Calculations on intermetallic TaRuNiCu (Pmmm) with LAK (remark: doubtful: it includes the strain energy of another functional's geometry) yield an energy of formation of -0.16 eV/atom.
Calculations on intermetallic ZrSn6 (Fm-3m) with MS-PBEl yield an energy of formation of -0.12 eV/atom.
With rev-vdW-DF2, we obtain for intermetallic PtPd2Ga (P4/mmm) an energy of formation of -0.43 eV/atom.
With LDA, we obtain for In4S4TeSe (Imm2) (remark: doubtful: it includes the strain energy of another functional's geometry) an energy of formation of -0.50 eV/atom.
With MACE-MPA-0+D3(BJ) (machine-learned potential), we obtain for AgBGeO4 (I-4) an energy of formation of -1.70 eV/atom.
Calculations on AgGa5S4Se4 (P-42m) with HSE06 yield an energy of formation of -0.70 eV/atom.
With MS-B86bl, we obtain for the zirconium silicide Zr3Si (Pm-3n) an energy of formation of -0.34 eV/atom. Measurements on Zr3Si (P42/n) find a formation enthalpy of -52 kcal/mol, or -0.564 eV/atom (single crystal, 298.15 K).
Calculations on MoWSe2Te2 (P-6m2) with r2SCAN+rVV10 yield an energy of formation of -0.43 eV/atom.
Calculations on Si6C3SnGe2 (Fmm2) with HSE06 yield an energy of formation of 0.39 eV/atom.
Calculations on the cesium rubidium telluride CsRbTe (P4/nmm) with r2SCAN+D3(BJ) (remark: doubtful: it includes the strain energy of another functional's geometry) yield an energy of formation of -1.22 eV/atom.
With r²SCAN, we obtain for ZrAuGe2 (P4/mmm) an energy of formation of -0.36 eV/atom.
With LDA, we obtain for Lu2Si2O7 (Fd-3m) an energy of formation of -3.58 eV/atom.
With PBEsol, we obtain for intermetallic CoAlCu (I4mm) an energy of formation of -0.22 eV/atom.
With PBEsol, we obtain for In4AlP4As (Imm2) an energy of formation of -0.27 eV/atom.
With SCAN+rVV10, we obtain for the aluminum gallium selenide AlGaSe5 (I-4) an energy of formation of -0.53 eV/atom.
With PET-OMAD-S (machine-learned potential), we obtain for Ta3Nb2W (Cmmm) an energy of formation of -0.02 eV/atom.